At the TASK level, interstitial H close to the interface of a nitrided SiO2 layer on 4H-SiC(11-20) (2.1 Å from interface 1 in a-SiO2, bonded to 1 N for q = +1 and to 1 Si for q = -1) (remark: one site in one model; its rebonding leaves an atom further out short of a bond; its depth differs with its charge; the same calculation in HSE06 missed its lab check) shows an effective correlation energy U_eff at charge state 0 of -1.50 eV.